First-principles data

## rutile GeO2 in P42/mnm, interstitial Mo
DD-RSH-CAM results
remark: this charge state isn't settled
nearest-neighbour distance d<sub>NN</sub> of Mo (neighbour: O), charge +6: 1.75 Å
nearest-neighbour distance d<sub>NN</sub> of Mo (neighbour: O), charge +5: 1.73 Å
nearest-neighbour distance d<sub>NN</sub> of Mo (neighbour: O), charge +4: 1.82 Å
nearest-neighbour distance d<sub>NN</sub> of Mo (neighbour: O), charge +2: 1.93 Å

## MgO<sub>2</sub>Zn in Pmc2<sub>1</sub>, Mo substitutional on Mg, an ordered alloy
HSE06 hybrid DFT results
nearest-neighbour distance d<sub>NN</sub> of Mo (neighbour: O), charge +1: 1.90 Å
distance of the Mo atom from the lattice site, charge +1: 0.30 Å
nearest-neighbour distance d<sub>NN</sub> of Mo (neighbour: O), charge 0: 1.97 Å
distance of the Mo atom from the lattice site, charge 0: 0.40 Å